When W on the Mo site in AlMo3 [Pm-3n, cubic] is calculated with r2SCAN (remark: not checked against measurements), the relative formation energy of W (most stable site = 0) under extreme Mo-rich conditions, at which a native defect forms at no energy cost is 0.33 eV, the relative formation energy of W (most stable site = 0) under extreme Al-rich conditions, at which a native defect forms at no energy cost is 0.00 eV and the relative formation energy of W (most stable site = 0) at chemical potentials midway between the two limits is 0.00 eV. We ran RPBE on W on the Ni site in NiSi2 [Fm-3m, cubic] (remark: not checked against measurements; the real crystal may never be dilute in its defects; may not be converged with the cell's size) and found that its relative formation energy of W (most stable site = 0) under extreme Ni-rich conditions, at which a native defect forms at no energy cost is 0.32 eV, its relative formation energy of W (most stable site = 0) under extreme Si-rich conditions, at which a native defect forms at no energy cost is 0.00 eV and its relative formation energy of W (most stable site = 0) at chemical potentials midway between the two limits is 0.00 eV.